Computed values

[r2SCAN meta-GGA] tetragonal Ni3H2Se (No. 129): Allen-Dynes logarithmic average frequency ωln calculated with the r2SCAN functional = 23.4 meV, clean-limit London penetration depth (r2SCAN) = 65 nm, r2SCAN superconducting coherence length in the clean limit = 328 nm, λ⟨ω²⟩ (r2SCAN) = 967 meV²
[r²SCAN+U] rhombohedral GaBiO3 (No. 161): modulus of rigidity (G) = 39 GPa, tensile modulus = 105 GPa